r²SCAN molecular dynamics gives the recoil ejection of Al(OH) from the surface of rearranged form of amorphous Al2O3 with OH (kick along the outward normal to the group Al(OH) as a whole, which has 3 Al-O bonds to the surface and whose Al lies 1.63 Å below the highest atom, 1.11 nm² cell at 0 K, one trajectory after a recoil of 17.14 eV, the departing fragment being the kicked atoms with any ligands that hung on them, less any that have broken away) (remark: a learned potential made the glass) a F_restore on the departing fragment, t = 6.26 fs of 5.46 eV/Å, a F_restore on the departing fragment, t = 12.77 fs of 6.48 eV/Å, a F_restore on the departing fragment, t = 19.71 fs of 6.77 eV/Å, a F_restore on the departing fragment, t = 28.73 fs of 6.56 eV/Å, a F_restore on the departing fragment, t = 40.56 fs of 5.96 eV/Å and a F_restore on the departing fragment, t = 58.51 fs of 1.68 eV/Å.
r²SCAN molecular dynamics gives the recoil ejection of HfBr from the surface of clean amorphous HfO2 after replacing O with 2 Br at 2.5 nm⁻² (outward-normal kick to the whole HfBr group incl. shared ligands, 3 Hf-O, 3 Hf-Br and 1 Br-Hf bonds to the surface, Hf 1.62 Å below the highest atom, 1.19 nm² cell, 0 K, one trajectory, 20.29 eV recoil, departing fragment = kicked atoms plus ligands that stayed on them, minus any that broke away) (remark: a learned potential made the glass) a F_restore on the departing fragment, t = 132.77 fs of 3.47 eV/Å, a F_restore on the departing fragment, t = 168.73 fs of 0.73 eV/Å, a F_restore on the departing fragment, t = 207.73 fs of 0.82 eV/Å and a F_restore on the departing fragment, t = 249.72 fs of 1.26 eV/Å.
r²SCAN molecular dynamics gives the recoil ejection of CuN from the surface of initially clean Cu(111) surface with N at a coverage of 6.1 × 10¹⁴ cm⁻² (kick along the outward normal to the group CuN as a whole with ligands that it shared with its neighbours, which has 5 Cu-Cu, 1 Cu-N and 3 N-Cu bonds to the surface and whose Cu is outermost, 0.66 nm² cell at 0 K, one trajectory after a recoil of 8.445 eV, the departing fragment being the kicked atoms with any ligands that hung on them, less any that have broken away) a F_restore on the departing fragment, t = 12.96 fs of 4.15 eV/Å, a F_restore on the departing fragment, t = 25.81 fs of 4.96 eV/Å, a F_restore on the departing fragment, t = 40.36 fs of 4.25 eV/Å, a F_restore on the departing fragment, t = 65.44 fs of 0.83 eV/Å, a F_restore on the departing fragment, t = 96.31 fs of -0.94 eV/Å and a F_restore on the departing fragment, t = 135.61 fs of 0.42 eV/Å.
r²SCAN molecular dynamics predicts that the recoil ejection of WH from the surface of initially clean W(110) surface with H at a coverage of 4.7 × 10¹⁴ cm⁻² (single trajectory, E_recoil = 11.4 eV, whole-group kick of WH (shared ligands counted) outward along the normal, 10 W-W + 1 W-H + 2 H-W anchoring bonds, W depth 1.11 Å below the highest atom, 0.85 nm² cell at 0 K, departing fragment = kicked atoms + attached ligands − anything broken off) has a F_restore on the departing fragment, t = 16.19 fs of 3.83 eV/Å, a F_restore on the departing fragment, t = 31.59 fs of 3.02 eV/Å, a F_restore on the departing fragment, t = 48.84 fs of 3.75 eV/Å, a F_restore on the departing fragment, t = 70.84 fs of 3.59 eV/Å, a F_restore on the departing fragment, t = 95.04 fs of 2.68 eV/Å and a F_restore on the departing fragment, t = 125.43 fs of 1.87 eV/Å.